According to r2SCAN+rVV10, the etch step (*O)(*Si)(*SiH)SiH + F2(g) → (*O)(*Si)SiHF + *SiHF (F2 breaking the Si-Si dimer bond; O inserted in one of its back bonds) on Si(100)-(2×1) passivated with one H per dimer atom (two per dimer) (1.18 nm² surface cell) has a zero-point correction to the reaction energy (from the separated reactants to the product) of 0.09 eV.